Computed values

Formula; Case; Method; Remark; Initial-state C 1s binding-energy shift from the perfect crystal (mean over 2 atoms 3.5 Å from the defect's centre) [eV]; Initial-state C 1s binding-energy shift from the perfect crystal (one atom 3.9 Å from the defect's centre) [eV]; Initial-state C 1s binding-energy shift from the perfect crystal (mean over 2 atoms 4.1 Å from the defect's centre, the lower in value of 2 sorts there) [eV]; Initial-state C 1s binding-energy shift from the perfect crystal (mean over 2 atoms 4.1 Å from the defect's centre, the higher in value of 2 sorts there) [eV]; Initial-state C 1s binding-energy shift from the perfect crystal (mean over 2 atoms 4.5 Å from the defect's centre) [eV]
4H-SiC; Cl–B defect pair (Cl_C–B_C), 4H polytype, charge +2, on the C site with 4 Si at 1.88 to 1.90 Å and the C site with 4 Si at 1.89 Å; r2SCAN meta-GGA; such values missed their lab check; 1.08; 1.02; 0.38; 1.07; 1.00